First-principles data

Compound	Symmetry	System	Functional	Remark	Result
L12 NbCo<sub>3</sub>	Pm-3m	-	PBEsol+DMFT	-	largest long-lived d-shell local moment in the paramagnetic state 0.225 μ_B; max. d-shell μ<sub>inst</sub> 1.728 μ_B; quasiparticle mass enhancement factor m*/m<sub>b</sub> 1.502
Au2MnRhS4	P2/c	2 + 2 superlattice	optPBE-vdW	doubtful: it includes the strain energy of another functional's geometry	E<sub>f</sub> -0.40 eV per atom
MnOF<sub>2</sub>	P4/mmm	-	GGA-PBEsol	-	average volume per atom 12.8 Å3/atom
ordered Mg<sub>0.5</sub>Hg<sub>0.5</sub>S	I-42d	-	PET-OMat-S (machine-learned potential)	-	average volume per atom 24.9 Å3/atom